DFT results

Crystal & Case & Method & Distance from the Li solute to the nearest Mo atom [Å] & Q_Bader(Li solute) [e] & Lithium solute atomic volume from Voronoi analysis [Å^3] \\
\hline
Li segregated at the Σ5 (310)[001] symmetric tilt grain boundary in bcc Mo & preferred segregation site, areal solute density 1/0.78 nm⁻² & r2SCAN & 2.53 & 0.82 & 16.3 \\